DFT results

We ran r2SCAN on NdNiP (P63/mmc) and found that its resistivity ρ at 300 K is 49.0 μΩ-cm.
We ran HSE06 + spin-orbit coupling on conduction electrons in GaSe2 (P-1) and found that its Seebeck coefficient at room temperature and a carrier concentration of 1e+18 cm⁻³ is -377 μV K⁻¹, its Seebeck coefficient at room temperature and a carrier concentration of 1e+19 cm⁻³ is -192 μV K⁻¹, its Seebeck coefficient at room temperature and a carrier concentration of 1e+20 cm⁻³ is -74 μV K⁻¹ and its Seebeck coefficient at room temperature and a carrier concentration of 1e+21 cm⁻³ is -22 μV K⁻¹.
When hole carriers in GaHf2Ni2Sb (I-42d) is calculated with r2SCAN + spin-orbit coupling (remark: The undoped crystal's own electrons and holes change the coefficient by 10 μV/K or more up to 10¹⁹ per cm³ at 600 K and up to 10²⁰ at 900 K, and the second set's often at heavier doping and lower temperature too. Those values, of which some even have their sign reversed, hang on the gap, and on giving electrons and holes the same relaxation time. HSE06 gives these bands a gap of 0.50 eV), the Seebeck coefficient at 900 K and a carrier concentration of 1e+18 cm⁻³ is -125 μV K⁻¹, the Seebeck coefficient at 900 K and a carrier concentration of 1e+19 cm⁻³ is 37 μV K⁻¹, the Seebeck coefficient at 900 K and a carrier concentration of 1e+20 cm⁻³ is 332 μV K⁻¹ and the Seebeck coefficient at 900 K and a carrier concentration of 1e+21 cm⁻³ is 168 μV K⁻¹.
We ran r2SCAN+U on MoO6Sr4 (C2/c) and found that its averaged Sr self-IFC is 126 N/m, its averaged Mo self-IFC is 430 N/m and its averaged O self-IFC is 135 N/m.
When hole carriers in BaNa2O6Si2 (P21) is calculated with HSE06 + spin-orbit coupling, the Seebeck coefficient at 600 K and a carrier concentration of 1e+18 cm⁻³ is 763 μV K⁻¹, the Seebeck coefficient at 600 K and a carrier concentration of 1e+19 cm⁻³ is 564 μV K⁻¹, the Seebeck coefficient at 600 K and a carrier concentration of 1e+20 cm⁻³ is 366 μV K⁻¹ and the Seebeck coefficient at 600 K and a carrier concentration of 1e+21 cm⁻³ is 174 μV K⁻¹.
When O6PdSr4 (R-3c) is calculated with r2SCAN, the ε∞ is 4.55, the lattice contribution to the static dielectric constant is 10.0, the optical index n is 2.13, the birefringence is 0.048, the reflectance in the transparent region below the gap is 0.131 and the high-frequency polarizability α∞ is 21.0 Å³ per formula unit.
We ran r2SCAN+rVV10 on SnTe4Zn2 (P-42m) (T/K = 300) and found that its phonon thermal conductivity is 4.8 W m-1 K-1, its phonon thermal conductivity of the isotopically pure crystal is 5.0 W m-1 K-1, its lattice thermal conductivity of a polycrystal with 100 nm grains is 2.8 W m-1 K-1, its lattice contribution to the thermal diffusivity is 3.8 mm²/s, its CV per unit volume is 1.28 MJ/(m³ K) and its anharmonic linewidth/frequency (heat-capacity-weighted, %) is 1.0.
When MoS4Se2W2 (P3m1) is calculated with r2SCAN+rVV10, the energy above the convex hull is 20 meV/atom, the cohesive energy is 5.34 eV/atom, the ρ is 7.10 g cm⁻³ and the formation energy with SOC is -0.825 eV/atom.
We ran r2SCAN on melilite-type Be2Er2GeO7 and found that its vibrational free energy at 50 K is 83 meV/atom, its vibrational free energy at 100 K is 82 meV/atom, its vibrational free energy at 200 K is 75 meV/atom, its vibrational free energy at 298 K is 61 meV/atom, its vibrational free energy at 600 K is -14 meV/atom and its vibrational free energy at 1000 K is -166 meV/atom.
We ran r2SCAN+U on B4Mn3O12Y (R3) and found that its averaged Y self-IFC is 198 N/m, its averaged Mn self-IFC is 308 N/m, its averaged B self-IFC is 604 N/m and its averaged O self-IFC is 331 N/m.
When AlO8Sr4Ta (Cmmm) (T/K = 600) is calculated with r2SCAN, the frequency at 50% cumulative lattice thermal conductivity is 68 1/cm and the frequency at 90% cumulative lattice thermal conductivity is 376 1/cm.
When ZnIn2Se3S (P1) is calculated with r2SCAN, the rms deviation of indium atoms from their equilibrium positions along one axis at 0 K is 4.2 pm and the rms deviation of indium atoms from their equilibrium positions along one axis at room temperature is 11.4 pm.
When conduction electrons in CdCu2SeSnTe3 (Cm) is calculated with HSE06 + spin-orbit coupling, the (PF/τ)_max (600 K, abs(S) ≥ 100 μV/K) is 8.6 ×10¹⁰ W/(m K² s).
We ran r2SCAN on CaF5In (C2/c) and found that its εs is 7.0.
We ran r2SCAN+rVV10 on CuInSe4Si (I-4) (T/K = 600) and found that its intragrain lattice thermal conductivity along a for a grain size of 100 nm is 1.3 W m-1 K-1, its κL along b in a single 100 nm grain is 1.3 W m-1 K-1 and its lattice thermal conductivity along the c axis within a single 100 nm grain is 1.8 W m-1 K-1.
When dolomite C2CaMgO6 (R-3) is calculated with r2SCAN, the highest longitudinal-optic (LO) polar mode frequency is 1585 1/cm.